Computed values

Task: estimate the HSE result for Pt₅Cu₄ in I4/mmm (remark: doubtful: it includes the strain energy of another functional's geometry).
Answer: formation energy -0.14 eV/atom

Q: What does r²SCAN+D3(BJ)+SOC give for ordered ScP₀.₅As₀.₅ in R3̄m (remark: doubtful: it includes the strain energy of another functional's geometry)?
A: The formation energy is -1.69 eV/atom.

Q: What does BLYP give for Rh₅Co₇ in P3m1 (remark: doubtful: it includes the strain energy of another functional's geometry)?
A: The formation energy is 0.12 eV/atom.

Q: What does PET-OMAD-S (machine-learned potential) give for V₃Ru₃Ga₂ in R3m?
A: The formation energy is -0.35 eV/atom.

Q: What does PET-OMat-S (machine-learned potential) give for Ni₅AlSe₂ in I4/mmm (remark: doubtful: it includes the strain energy of another functional's geometry)?
A: The formation energy is -0.40 eV/atom.

Task: estimate the AM05 result for NiZrP₂ in P4/nmm (remark: doubtful: it includes the strain energy of another functional's geometry).
Answer: formation energy -1.08 eV/atom

Task: estimate the r²SCAN result for CuAgB₂S₄ in I4̄.
Answer: formation energy -0.37 eV/atom

Task: estimate the HSE result for ordered Mg₀.₄Cd₀.₆S₀.₈Te₀.₂ in R3m.
Answer: formation energy -0.96 eV/atom

Task: estimate the HSE result for Ta₂W₅ in C2/m.
Answer: formation energy -0.09 eV/atom

Task: estimate the HSE result for Ba₃MgGe₂ in Ibam (remark: doubtful: it includes the strain energy of another functional's geometry).
Answer: formation energy -0.52 eV/atom

Task: estimate the r²SCAN+D3(BJ) result for ordered HgS₀.₇₅Te₀.₁₂₅Se₀.₁₂₅ in Pm (remark: doubtful: it includes the strain energy of another functional's geometry).
Answer: formation energy -0.21 eV/atom

Task: estimate the HSE result for Mn₂CoS₆ in C2/m (remark: doubtful: it includes the strain energy of another functional's geometry).
Answer: formation energy -0.45 eV/atom

Task: estimate the GGA-PBEsol result for Ti₂NbCo₈Al in Fmmm.
Answer: formation energy -0.33 eV/atom

Q: What does rev-vdW-DF2 give for a 2D slab of Nb₇S₁₂ in C2/m (1 layer)?
A: The formation energy is -1.24 eV/atom.

Q: What does LAK give for Mg₂TeO₅ in C2/c (remark: doubtful: it includes the strain energy of another functional's geometry)?
A: The formation energy is -2.22 eV/atom.

Q: What does PET-OMat-S (machine-learned potential) give for Cu₅Co₃Ni₆ in Cm?
A: The formation energy is 0.06 eV/atom.

Q: What does HSE give for Cs₂AgPbBr₆ in I4/m?
A: The formation energy is -1.25 eV/atom.

Task: estimate the HSE result for YAuSi in P63mc (remark: doubtful: it includes the strain energy of another functional's geometry).
Answer: formation energy -0.91 eV/atom

Q: What does GGA-PBEsol give for Ga4Al2P3Sb2As in R3?
A: The formation energy is -0.28 eV/atom.

Q: What does PET-MAD-S 1.6+D3(BJ) (machine-learned potential) give for SiS₂ in P2₁/c?
A: The formation energy is -0.84 eV/atom.
Measurements on SiS2 (Ibam) find a formation enthalpy of -250.6 kJ/mol (298 K).

Q: What does PET-OMat-S (machine-learned potential) give for ScAgHfS₄ in Imma?
A: The formation energy is -1.41 eV/atom.

Task: estimate the r²SCAN result for Hf₃S₂SeTe₃ in R3 (remark: doubtful: it includes the strain energy of another functional's geometry).
Answer: formation energy -1.35 eV/atom

Task: estimate the GGA-PBEsol result for RhCo₄ in P6̄m2.
Answer: formation energy 0.06 eV/atom

Task: estimate the MACE-MPA-0 (machine-learned potential) result for ordered Zn₀.₇₅Hg₀.₂₅S in P6₃mc.
Answer: formation energy -0.63 eV/atom

Q: What does LDA give for CsRbV2N4 in F-43m?
A: The formation energy is -1.03 eV/atom.

Task: estimate the PET-OMAD-S (machine-learned potential) result for PdV2S2Se4 in C2/m (remark: doubtful: it includes the strain energy of another functional's geometry).
Answer: formation energy -0.65 eV/atom

Task: estimate the RPA@r²SCAN result for Li₃MoO₃F₃ in R3 (remark: doubtful: it includes the strain energy of another functional's geometry).
Answer: formation energy -2.61 eV/atom

Task: estimate the SOGGA result for SnHgS₂ in P3̄m1 (remark: doubtful: it includes the strain energy of another functional's geometry).
Answer: formation energy -0.26 eV/atom

Task: estimate the PET-OMat-S (machine-learned potential) result for ordered TaSe₂.₂₅S₀.₇₅ in Pm (remark: doubtful: it includes the strain energy of another functional's geometry).
Answer: formation energy -0.66 eV/atom

Q: What does r²SCAN give for CaGa₂AsPO₇ in R3?
A: The formation energy is -2.11 eV/atom.

Q: What does rMS-RPBEl give for ordered Ta₀.₂₅Nb₀.₇₅W in Pmmm (remark: doubtful: it includes the strain energy of another functional's geometry)?
A: The formation energy is -0.06 eV/atom.

Q: What does MACE-MPA-0 (machine-learned potential) give for Zr₄CuGa in P4/mcc?
A: The formation energy is -0.28 eV/atom.